DFT results

La5SiTe4 (I4/m) | r²SCAN+rVV10 | imaginary part of the interband dielectric function at 3 eV: 5.9 | imaginary part of the interband dielectric function at 5 eV: 10
Al<sub>4</sub>Pd<sub>3</sub>NiY<sub>2</sub> (P-4m2) | DFT-r2SCAN | imaginary part of the interband dielectric function at 0.5 eV: 92 | imaginary part of the interband dielectric function at 0.75 eV: 38 | imaginary part of the interband dielectric function at 1 eV: 23 | imaginary part of the interband dielectric function at 1.25 eV: 17 | imaginary part of the interband dielectric function at 1.5 eV: 15 | imaginary part of the interband dielectric function at 2 eV: 9.7
K3AgTe4 (Immm) | r²SCAN+rVV10 | imaginary part of the interband dielectric function at 0.5 eV: 0.14 | imaginary part of the interband dielectric function at 0.75 eV: 1.4 | imaginary part of the interband dielectric function at 1 eV: 1.3 | imaginary part of the interband dielectric function at 1.25 eV: 0.49 | imaginary part of the interband dielectric function at 1.5 eV: 0.52 | imaginary part of the interband dielectric function at 2 eV: 3.7
La2Rh3Ga (R-3m) | DFT-r2SCAN | imaginary part of the interband dielectric function at 3 eV: 18 | imaginary part of the interband dielectric function at 5 eV: 10
SnPd<sub>2</sub>Y<sub>2</sub> (C2/c) | DFT-r2SCAN | imaginary part of the interband dielectric function at 3 eV: 8.2 | imaginary part of the interband dielectric function at 5 eV: 7.7
NiFeYP<sub>2</sub> (I-4m2) | DFT-r2SCAN | imaginary part of the interband dielectric function at 3 eV: 10 | imaginary part of the interband dielectric function at 5 eV: 9.4
Mg2Pd3Si (Cmmm) | DFT-r2SCAN | imaginary part of the interband dielectric function at 0.5 eV: 55 | imaginary part of the interband dielectric function at 0.75 eV: 40 | imaginary part of the interband dielectric function at 1 eV: 22 | imaginary part of the interband dielectric function at 1.25 eV: 13 | imaginary part of the interband dielectric function at 1.5 eV: 8.4 | imaginary part of the interband dielectric function at 2 eV: 5.3
ZrHfMg (I4mm) | DFT-r2SCAN | imaginary part of the interband dielectric function at 0.5 eV: 45 | imaginary part of the interband dielectric function at 0.75 eV: 44 | imaginary part of the interband dielectric function at 1 eV: 39 | imaginary part of the interband dielectric function at 1.25 eV: 31 | imaginary part of the interband dielectric function at 1.5 eV: 29 | imaginary part of the interband dielectric function at 2 eV: 27